CdI2-type hafnium disulfide; DFT-r2SCAN (remark: doubtful: it includes the strain energy of another functional's geometry); formation energy: -1.8 eV per atom
InAl₃O₆ in #8; DFT-PBE (remark: doubtful: it includes the strain energy of another functional's geometry); formation energy: -2.6 eV per atom
MnP-type nickel monosilicide; DFT-PBEsol; formation energy: -0.6 eV per atom [lab value: formation enthalpy -89.9 kJ/mol (298 K)]
wurtzite tin carbide; PBE+D3 (remark: doubtful: it includes the strain energy of another functional's geometry); formation energy: 0.7 eV per atom
HfVSe4 in P2/m; DFT-PBEsol (remark: doubtful: it includes the strain energy of another functional's geometry); formation energy: -1.0 eV per atom
InGaAsBi in #160; PET-OMat-S (machine-learned potential); formation energy: -0.1 eV per atom
Co₄C in #221; DFT-PBE; formation energy: 0.2 eV per atom
MgH₄ZnO₄ in #10; PBE+D3 (remark: doubtful: it includes the strain energy of another functional's geometry); formation energy: -1.5 eV per atom